Computed values

Within r²SCAN+SOC, a W dopant on a Si site in ε-FeSi-type nickel monosilicide (substituted fraction x = 1/16) is found to have an electronic density of states near the Fermi level (within about 0.4 eV) of 0.392 states/eV per atom.
tetragonal Ti₂MnIr₂CoAl₂ (P-4m2) was studied in r2SCAN meta-GGA (remark: doubtful: the run may have ended in a false, metastable or unconverged electronic or spin state), where its spin polarisation near the Fermi level equals -11.13 %.
Within rVV10, monoclinic TiCr₂S₆ (C2/m) is found to have a crystal density of 3.484 g/cm3, a nearest-neighbor distance averaged over all atoms of 2.373 angstrom, a unit-cell edge length a of 12.44 angstrom, a unit cell dimension b of 3.396 angstrom, a c lattice constant of 8.070 angstrom and an interaxial angle β in the conventional cell of 105.7 deg.
Within r2SCAN meta-GGA, C substituting for N in NaBa4B3N6 (Im-3m) (1 in 12) is found to have a unit-cell edge length a of 7.938 angstrom, a mean nearest-neighbor distance dNN of the dopant site of 1.446 angstrom and a lattice volume change on a per-atom basis of 0.953 %.